DFT results

r2SCAN+rVV10 run on stannite copper cadmium germanium selenide, -3.6% biaxial strain in the (001) plane finished: strain energy per atom = 14.07 meV atom⁻¹, average of the two in-plane principal stresses (tension taken as positive) = -2.827 GPa
PET-OMat-S+D3(BJ) (machine-learned potential) run on Ge1 Ni1 Ti1 (space group Pnma), -0.75% biaxial strain in the (001) plane finished: strain energy per atom = 1.393 meV atom⁻¹, average of the two in-plane principal stresses (tension taken as positive) = -2.167 GPa
PBEsol run on Ba2ZnF6 (space group P-3m1), -1.5% uniaxial strain along [0001] finished: strain energy per atom = 0.842 meV atom⁻¹, σ_uniaxial (tensile > 0) = -1.272 GPa
PET-OMat-S (machine-learned potential) run on rock-salt ScN (space group Fm-3m), +3% biaxial strain in the (110) plane finished: strain energy per atom = 27.71 meV atom⁻¹, average of the two in-plane principal stresses (tension taken as positive) = 12.35 GPa
EAM (force field) run on Mo6 Ta2 Ti1 Zr1 (space group Amm2), -1% biaxial strain in the (001) plane finished: strain energy per atom = 3.981 meV atom⁻¹, average of the two in-plane principal stresses (tension taken as positive) = -3.913 GPa
PET-OMat-S (machine-learned potential) run on rock-salt calcium telluride, -3.6% biaxial strain in the (001) plane finished: strain energy per atom = 28.00 meV atom⁻¹, average of the two in-plane principal stresses (tension taken as positive) = -4.135 GPa
r2SCAN run on AlBP2 (space group R3m), -1% uniaxial strain along [0001] finished: strain energy per atom = 1.431 meV atom⁻¹, σ_uniaxial (tensile > 0) = -2.770 GPa
r2SCAN run on α-PbO2-type germania, +1.5% biaxial strain in the (001) plane finished: strain energy per atom = 5.844 meV atom⁻¹, average of the two in-plane principal stresses (tension taken as positive) = 6.641 GPa
PBEsol+D3(BJ) run on silver aluminium selenide (space group P-4m2), +1.2% biaxial strain in the (001) plane finished: strain energy per atom = 1.082 meV atom⁻¹, average of the two in-plane principal stresses (tension taken as positive) = 0.665 GPa
r2SCAN run on S1 Se1 Tl1 Y1 (space group P-6m2), -3.6% uniaxial strain along [0001], other dimensions held finished: strain energy per atom = 9.653 meV atom⁻¹, σ_uniaxial (tensile > 0) = -3.191 GPa
AM05 run on B4 zinc oxide, +1.6% biaxial strain in the (10-10) plane, other dimensions held finished: strain energy per atom = 5.373 meV atom⁻¹, average of the two in-plane principal stresses (tension taken as positive) = 4.654 GPa
LDA run on 10H-zinc sulphide, -1.6% biaxial strain in the (0001) plane finished: strain energy per atom = 5.263 meV atom⁻¹, average of the two in-plane principal stresses (tension taken as positive) = -2.866 GPa
rigid-ion Morse (force field) run on Ca2 O8 Sn3 (space group C2/m), +2% uniaxial strain along [010] finished: strain energy per atom = 3.186 meV atom⁻¹, σ_uniaxial (tensile > 0) = 3.651 GPa
GFN1-xTB (tight binding) run on As1 B2 P1 (space group I-42d), -1.5% uniaxial strain along [110] finished: strain energy per atom = 2.901 meV atom⁻¹, σ_uniaxial (tensile > 0) = -5.026 GPa
MEAM (force field) run on Ni1 Ti1 (space group P21/m), +1.2% shear strain between [100] and [010] (remark: doubtful: it relaxed to a cell whose proportions differ from the given one's by over 8%) finished: strain energy per atom = 0.801 meV atom⁻¹, τ = 1.514 GPa
r2SCAN+D3(BJ) run on BeSe (space group P4/nmm), +0.5% uniaxial strain along [100] finished: strain energy per atom = 0.183 meV atom⁻¹, σ_uniaxial (tensile > 0) = 0.635 GPa
rVV10 run on ZrS3 (space group P21/m), +2% uniaxial strain along [100], other dimensions held finished: strain energy per atom = 2.406 meV atom⁻¹, σ_uniaxial (tensile > 0) = 1.869 GPa
r2SCAN run on antiperovskite Ca3SnO (space group Pm-3m), +1.5% biaxial strain in the (111) plane finished: strain energy per atom = 4.573 meV atom⁻¹, average of the two in-plane principal stresses (tension taken as positive) = 2.122 GPa
Stillinger-Weber (force field) run on Se2 Te1 Zn3 (space group Imm2), -1.5% biaxial strain in the (001) plane finished: strain energy per atom = 3.983 meV atom⁻¹, average of the two in-plane principal stresses (tension taken as positive) = -1.744 GPa
PBEsol run on Ge3 Si3 Sn2 (space group Pm), +1% uniaxial strain along [001] finished: strain energy per atom = 0.874 meV atom⁻¹, σ_uniaxial (tensile > 0) = 1.158 GPa
r2SCAN run on Al1 Ga1 N3 Sc1 (space group I4mm), +0.8% uniaxial strain along [001] finished: strain energy per atom = 0.505 meV atom⁻¹, σ_uniaxial (tensile > 0) = 2.115 GPa
PET-OMAD-S (machine-learned potential) run on Sn4SSe3 (space group R-3m), -3.6% uniaxial strain along [1-100] finished: strain energy per atom = 3.563 meV atom⁻¹, σ_uniaxial (tensile > 0) = -1.254 GPa
r2SCAN+rVV10 run on Mg3 N4 Sn1 Sr1 (space group Cm), +2.25% biaxial strain in the (001) plane finished: strain energy per atom = 7.112 meV atom⁻¹, average of the two in-plane principal stresses (tension taken as positive) = 3.420 GPa
r2SCAN run on indium phosphate (space group Cmmm), +1.8% shear strain between [010] and [100] finished: strain energy per atom = 0.444 meV atom⁻¹, τ = 0.804 GPa
PBEsol run on O1 Sb2 Sr4 (space group I4mm), +2% uniaxial strain along [001], other dimensions held finished: strain energy per atom = 2.064 meV atom⁻¹, σ_uniaxial (tensile > 0) = 1.100 GPa
PBEsol run on In1 N4 Sc2 Y1 (space group P4mm), +2.25% biaxial strain in the (001) plane, other dimensions held finished: strain energy per atom = 15.69 meV atom⁻¹, average of the two in-plane principal stresses (tension taken as positive) = 8.749 GPa
PBEsol run on In1 O4 Rb2 Tl1 (space group P2/m), -1% biaxial strain in the (010) plane finished: strain energy per atom = 1.528 meV atom⁻¹, average of the two in-plane principal stresses (tension taken as positive) = -1.552 GPa
r2SCAN run on Br1 Te1 Tl3 (space group C2/m), +1.5% biaxial strain in the (100) plane finished: strain energy per atom = 0.910 meV atom⁻¹, average of the two in-plane principal stresses (tension taken as positive) = 0.237 GPa
PET-OMAD-S (machine-learned potential) run on Cd1 S3 Te2 Zn4 (space group R3m), +0.75% biaxial strain in the (11-20) plane finished: strain energy per atom = 0.833 meV atom⁻¹, average of the two in-plane principal stresses (tension taken as positive) = 0.754 GPa
r2SCAN run on Mg2Zn2SeTe3 (space group P-4m2), +0.75% shear strain between [100] and [001] finished: strain energy per atom = 0.117 meV atom⁻¹, τ = 0.169 GPa
mBEEF run on F1 Na3 Te1 (space group Pm-3m), -0.8% biaxial strain in the (001) plane finished: strain energy per atom = 0.805 meV atom⁻¹, average of the two in-plane principal stresses (tension taken as positive) = -0.734 GPa
PBEsol run on Rb2HOBr (space group P21/m), +1% uniaxial strain along [001] finished: strain energy per atom = 0.184 meV atom⁻¹, σ_uniaxial (tensile > 0) = 0.231 GPa